| Compound | Space group | System | experimental value | Functional | Remark | Result |
|---|---|---|---|---|---|---|
| MgZn5Te6 (magnesium zinc telluride) | P3m1 | gold substituting for zinc (site 2 of 5), 1/15 substitution | - | revTPSS | - | computed energy gap between occupied and unoccupied states 0.000 eV |
| Zr4GaGeC2 | P-6m2 | neutral native zirconium interstitial, relative to the pure elements, supercell of 32 atoms | - | r²SCAN+SOC | doubtful: it includes the strain energy of another functional's geometry | E_f 1.01 eV |
| Hf4SbAs2P | P-6m2 | - | - | r²SCAN | - | DOS within ~0.4 eV of EF 0.284 states/eV per atom |
| orthorhombic perovskite KNbO3 | - | gallium substituting for niobium, 1/6 substitution | - | optPBE-vdW | doubtful: it includes the strain energy of another functional's geometry | energy of substitution 7.47 eV |
| ThOI2 | R3m | neutral oxygen vacancy, 28 atoms/cell | - | rMS-RPBEl | - | computed largest Eg near the Fermi energy 1.444 eV; computed energy gap between occupied and unoccupied states 0.508 eV |
| fergusonite YNbO4 | C2/c | Re substituting for Y, 1 in 8 | undoped YNbO4 (C2/c): optical gap = 4.3 eV (luminescence excitation spectrum) | HSE06 | - | computed largest Eg near the Fermi energy 2.058 eV; computed energy gap between occupied and unoccupied states 1.463 eV; cell spin magnetic moment 2 Bohr magnetons |
| SrCu2B2O6 | I4/mcm | neutral fluorine interstitial, 44 atoms/cell | - | r²SCAN | not the ground state; doubtful: the moment doesn't fit the electron count, so bands are partly filled on this k-mesh | cell spin magnetic moment 7.488 Bohr magnetons; largest single-site spin moment (m_max) 0.799 Bohr magnetons |
| BaAl2Ti2O8 | P-3 | Zn substituting for Al, 1 in 4 | - | GGA-PBEsol | - | cell spin magnetic moment 1 Bohr magnetons; largest single-site spin moment (m_max) 0.163 Bohr magnetons |
| HfTaS3Se | - | niobium substituting for tantalum in a sheet, 1/6 substitution | - | r²SCAN+rVV10 | doubtful: it includes the strain energy of another functional's geometry | energy of substitution -0.18 eV |
| MgTiF6 (magnesium titanium fluoride) | Fm-3m | copper substituting for magnesium, 1/8 substitution | - | r²SCAN+D3(BJ)-ATM | - | cell spin magnetic moment 1 Bohr magnetons; largest single-site spin moment (m_max) 0.833 Bohr magnetons |
| Ba2GeTe5 | Cm | - | - | HSE06 | - | DOS within ~0.4 eV of EF 0.087 states/eV per atom |
| YScN2 (yttrium scandium nitride) | C2 | phosphorus substituting for nitrogen (site 1 of 3), 1/24 substitution | - | r²SCAN | - | cell parameter a 5.828 angstrom; lattice parameter b 10.06 angstrom; cell length c 5.825 angstrom; mean distance between the dopant and its 6 nearest neighbours 2.548 angstrom; change in cell volume per atom 2.606 % |